First-principles data

Compound & Symmetry & Case & measured & Theory & Remark & Calculated minimum direct band gap [eV] \\
\hline
CaMgGe(100) & Pnma & 7.4 Å slab & - & HSE & - & 0.227 \\
LiCaBi(100) & Pnma & 11.5 Å slab & - & HSEsol & - & 0.861 \\
CsTiSeS2 & P-1 & (110) surface, 3.4 Å film & - & GGA-PBEsol & doubtful: the gap is so narrow that the bands may be crossed or inverted & 0.050 \\
ordered W$_{0.5}$Mo$_{0.5}$SeTe & Cm & atomically thin sheet, N = 2 layers & - & GW (G₀W₀@r²SCAN) & - & 1.667 \\
BiSb$_{3}$Se$_{4}$Te$_{2}$ & Cm & atomically thin sheet, 1-layer & - & HLE17 & - & 1.401 \\
K$_{2}$AgCoH$_{6}$(11$\bar{2}$0) & P$\bar{3}$m1 & 11.2 Å slab & - & HISS & - & 3.660 \\
zincblende InP(110) & - & 10.4 Å slab & bulk InP (zincblende, F-43m): band gap 1.34 eV (300 K, direct) & HSE & - & 1.828 \\
AgIBr$_{2}$(100) & C2/m & 11.0 Å slab & - & LDA (VWN) & - & 0.361 \\